SOGGA predicts that Ba4Si3O10 (I4/mmm) has an enthalpy of formation of -2.7 eV atom⁻¹.
r2SCAN gives MgTi5 (P-6m2) (pressure: 15 GPa) a change in cell volume of -11.61 %.
PBEsol gives FrPtF6 (R-3m) (remark: doubtful: two programs disagree under PBEsol) an atomic volume of 19 Å3/atom.
r2SCAN gives SiGeN2O (P1) (+1.5% biaxial strain in the (001) plane, other dimensions held) a lowest q = 0 optical phonon frequency ν_opt (minus sign if imaginary) of 151.6 cm^-1.
HISS gives Mg2PtSn (P6_3/mmc) a density of states within about 0.2 eV of the Fermi energy of 0.150 states/eV per atom.
r2SCAN predicts that Ti5In (P-62m) has a cell parameter a of 5.099 Å, a c of 4.757 Å, a crystallographic density D_x of 5.489 g/cm3, an avg. NN distance r_NN of 2.914 Å, a min. Ti–1NN distance of 2.904 Å and a longest Ti–neighbour distance in the first coordination sphere of 2.964 Å.
PET-MAD-S 1.6 (machine-learned potential) gives Ru2Rh4In5Ga (I4mm) (+3% strain applied along the [110] axis) an atomic volume of 16 Å3/atom.
AM05 gives Mg2LaYSc2Pt4 (C222) (remark: doubtful: it includes the strain energy of another functional's geometry) an energy of mixing ΔE_mix (reference states: MgLaScPt2 and MgYScPt2, both in space group I-4m2) of -0.330 meV/atom.
r2SCAN gives InSeS (P21/c) a static dielectric constant ε_0 of 12.
HSE06 gives Ga2AlP2As (I-4m2) (-0.75% (001) biaxial strain) a calculated direct band gap of 2.321 eV.
MACE-MPA-0 (machine-learned potential) predicts that HfSi3CGe3 (Pmm2) has a lowest q = 0 optical phonon frequency ν_opt (minus sign if imaginary) of 49.63 cm^-1.
SCAN+rVV10 gives Hf2TiCoV4Ge4 (Amm2) an enthalpy of formation of -0.5 eV atom⁻¹.